DFT results

With HSE06@PBE, we obtain for a sheet of WSeTe in P63mc (2 layers) a calculated electronic band gap of 1.3 eV. Calculations on rock-salt caesium chloride in Fm-3m, cubic with DFT (LDA) yield a calculated electronic band gap of 4.4 eV. As measured, CsCl (Pm-3m) has a band gap of 8.3 eV. With HSE06@PBE, we obtain for a sheet of ReAg2Cl6 in R-3 (1 layer) a calculated electronic band gap of 2.5 eV. With r2SCAN+rVV10, we obtain for the (11-20) surface plane of In2SiS in R3m, rhombohedral (8.5 Å thin film) a calculated electronic band gap of 0.6 eV. With HSE06@PBE, we obtain for gallium monophosphide a calculated electronic band gap of 2.3 eV. Experiment gives it a band gap of 2.24 eV (p-type). Calculations on a two-dimensional crystal of orthorhombic diantimony triselenide in Pnma, orthorhombic (1L) with PBE0@PBE yield a calculated electronic band gap of 2.0 eV. As measured, bulk Sb2Se3 (orthorhombic, Pnma) has a band gap of 1.2 eV (0 K, approximate). Calculations on diamond cubic Si in Fd-3m with PBE0 yield a calculated electronic band gap of 1.9 eV. In experiments on it, the band gap is 1.12 eV (adamantine, 300 K). Calculations on the (110) surface plane of Li3In in Fm-3m, cubic (7.0 Å thin film) with RPBE yield a calculated electronic band gap of 0.0 eV.